Computed values

MgPb2S2Se [P3m1, #156] was studied in DFT-LDA, where its hole mass (harmonic mean over directions) equals 0.628 m_e.
ScZnInO4 [R3m] (+1.5% biaxial strain in the (11-20) plane) was studied in DFT (PBEsol) (remark: doubtful), where its hole mass (harmonic mean over directions) equals 1.802 m_e.
RbNaPb2I6 [P4/mmm] was studied in r2SCAN+rVV10, where its hole mass (harmonic mean over directions) equals 0.110 m_e.
Within MS2, the gallium aluminum phosphide Ga3AlP4 [Cm, #8] (biaxial ε∥ = +3%, (001) plane) is found to have a hole mass (harmonic mean over directions) of 0.283 m_e.
Within DFT-LDA, the sodium lanthanum zirconium oxide NaLaZr2O6 [Amm2, #38] is found to have a hole mass (harmonic mean over directions) of 1.460 m_e.
Within mBJ, SbPbPO6 [P312, #149] (with the lattice vectors of SbPbAsO6) is found to have a hole mass (harmonic mean over directions) of 0.796 m_e.
NaLiTaNbO6 [R3, #146] (uniaxial strain ε = +0.5% along [1-100]) was studied in RPBE, where its hole mass (harmonic mean over directions) equals 3.506 m_e.
the scandium indium yttrium nitride Sc4In3YN8 [Pm, #6] (biaxial ε∥ = -1.6%, (001) plane) was studied in r2SCAN meta-GGA, where its hole mass (harmonic mean over directions) equals 0.618 m_e, its energy relative to the unstrained cell equals 9.410 meV/atom and its mean in-plane stress, positive in tension equals -7.506 GPa.
MgScGaO4 [Imma] was studied in DFT-LDA (remark: doubtful), where its hole mass (harmonic mean over directions) equals 1.155 m_e.
the hafnium platinum sulfide HfPtS4 [P2/m, #10] was studied in TPSS, where its hole mass (harmonic mean over directions) equals 0.570 m_e.
Within r2SCAN+D3(BJ), the indium gallium selenide In3GaSe4 [Pm, #6] is found to have a hole mass (harmonic mean over directions) of 0.234 m_e.
Within GLLB-SC, CdTeMoO6 [P-421m] (remark: doubtful) is found to have a hole mass (harmonic mean over directions) of 5.131 m_e.
the zirconium tungsten oxide ZrWO5 [Pm, #6] (biaxial ε∥ = -1%, (001) plane) was studied in rev-vdW-DF2, where its hole mass (harmonic mean over directions) equals 1.774 m_e, its energy relative to the unstrained cell equals 2.449 meV/atom and its mean in-plane stress, positive in tension equals -2.977 GPa.
Within DFT (PBE), Li2ScYS4 [C2/m] is found to have a hole mass (harmonic mean over directions) of 0.741 m_e.
Within DFT (PBE), CdSc2Te4 [I-4] is found to have a hole mass (harmonic mean over directions) of 2.486 m_e.
the indium gallium phosphide In3GaP4 [Amm2, #38] (biaxial ε∥ = +0.75%, (001) plane) was studied in DFT (PBEsol), where its hole mass (harmonic mean over directions) equals 0.141 m_e, its energy relative to the unstrained cell equals 0.779 meV/atom and its mean in-plane stress, positive in tension equals 0.715 GPa.
Within SCAN, zincblende InP [F-43m, #216] (biaxial ε∥ = -1%, (001) plane) is found to have a hole mass (harmonic mean over directions) of 0.134 m_e. As measured, unstrained InP (F-43m) has a hole mass of 0.64 m_e.
Within DFT (PBEsol), the gallium indium oxide GaInO3 [R32, #155] (remark: doubtful) is found to have a hole mass (harmonic mean over directions) of 2.157 m_e.
the indium scandium nitride InSc3N4 [P-6m2, #187] was studied in r2SCAN+D3(BJ), where its hole mass (harmonic mean over directions) equals 0.340 m_e.
Pb2HfTiO6 [P4/mmm] was studied in LAK (remark: doubtful), where its hole mass (harmonic mean over directions) equals 1.671 m_e.
An isolated sheet of In4TeSeS2 (uniaxial strain of -2% in the sheet plane, transverse to the shortest primitive vector) was studied in r2SCAN meta-GGA, where its hole mass (harmonic mean over directions) equals 0.293 m_e, its energy relative to the unstrained cell equals 2.307 meV/atom and its uniaxial stress, positive in tension equals -1.036 N/m.
Within r2SCAN+rVV10, Ga3AlP3As [Cm] (+3% uniaxial strain along [010]) is found to have a hole mass (harmonic mean over directions) of 0.222 m_e.
Al5Sb3As2 [I-4m2] was studied in DFT (PBE), where its hole mass (harmonic mean over directions) equals 0.186 m_e.
Within vdW-DF-cx, the indium aluminum sulfide InAlS3 [Cm, #8] is found to have a hole mass (harmonic mean over directions) of 0.744 m_e.